Simulation summary

CdGd₂Rh₂ (Immm, No. 71) by r²SCAN → field gradient Vzz (Gd) -7.17 ×10²¹ V/m², field gradient's asymmetry (Gd) 0.88, quadrupole coupling size (Gd) 220 MHz, highest NQR line (Gd) 124 MHz, field gradient Vzz (Rh) 9.80 ×10²¹ V/m², field gradient's asymmetry (Rh) 0.80
BiMg₅ (R32, No. 155) by r²SCAN → volume 24 Å³/atom
AgCu₂Y₆ (Immm, No. 71) by r²SCAN → mean Bader charge (Y) 1.06 e, mean Bader charge (Cu) -1.93 e, mean Bader charge (Ag) -2.51 e
CoFe₆Ge (R-3m, No. 166) by r²SCAN → wavelength (dip in reflectance) 400 nm, reflectance (dip in reflectance) 46 %
Cr₂V₂W₃ (R-3m, No. 166) by r²SCAN → interband ε2 (0.5 eV) 60, interband ε2 (0.75 eV) 44, interband ε2 (1 eV) 48, interband ε2 (1.25 eV) 40, interband ε2 (1.5 eV) 34, interband ε2 (2 eV) 29
RbLiZnS2 (I-4m2) by r²SCAN → mean Bader charge (Rb) 0.83 e, mean Bader charge (Li) 0.87 e, mean Bader charge (Zn) 0.86 e, mean Bader charge (S) -1.28 e
Bi2ZnMnO6 (R3) by r²SCAN+U → nearest neighbours (Mn–O) 1.90 Å, nearest neighbours (Zn–O) 2.00 Å, nearest neighbours (Bi–O) 2.30 Å
Br₆Cs₂IrLi (P-3m1, No. 164) by r²SCAN+rVV10 → electron mass (in the ab plane) 0.89 m_e, electron mass (along c) 14 m_e
CaMnN₄Ti₂ (Cmcm, No. 63) by HSE06 → calculated band gap 0.0 eV
antimony thiophosphate (P2₁/m, No. 11) by r²SCAN+rVV10 → gap slope with pressure -127 meV/GPa, calculated gap slope with log volume 2.32 eV, calculated least direct gap slope with log volume 1.91 eV, hydrostatic bulk modulus 18.3 GPa
B₃Ba₃GaO₉ (R-3, No. 148) by r²SCAN → mean Bader basin volume (Ba) 23.0 Å³, mean Bader basin volume (Ga) 7.1 Å³, mean Bader basin volume (B) 1.5 Å³, mean Bader basin volume (O) 14.4 Å³
AsAu₂BaSb (P2₁/m, No. 11) by HSE06 → calculated band gap 0.0 eV
RhScZnZr (P4mm, No. 99) by r²SCAN → interband ε2 (0.5 eV) 31, interband ε2 (0.75 eV) 28, interband ε2 (1 eV) 32, interband ε2 (1.25 eV) 37, interband ε2 (1.5 eV) 26, interband ε2 (2 eV) 21
Cr₃Mn₄V (Pmmm, No. 47) by r²SCAN → net moment 0.3 μB/atom
GeMgNb (P4/nmm, No. 129) by r²SCAN → electrons per atom (filled shells, Nb 4d) 4.4, band centre from the Fermi level (filled shells, Nb 4d) -1.83 eV, electrons per atom (filled shells, Ge 4s) 1.5, band centre from the Fermi level (filled shells, Ge 4s) -8.50 eV, electrons per atom (filled shells, Ge 4p) 3.6, band centre from the Fermi level (filled shells, Ge 4p) -2.39 eV
Rh₅Ru₄ (I4/mmm, No. 139) by r²SCAN → nearest neighbours (Ru–Ru) 2.58 Å, nearest neighbours (Rh–Rh) 2.66 Å